Simulation summary

Task: estimate the HISS result for interstitial O in a-InGaZnO4 at a reduced density of 5.24 g/cm³ (E_F − E_CBM = 0, Δμ = 0 with respect to ½O2) (remark: a learned potential made the glass; not checked against measurements, and a related check on crystals missed).
Answer: standard deviation over sites of the formation energy (charge 0) 0.24 eV and standard deviation over sites of the formation energy (charge -2) 0.48 eV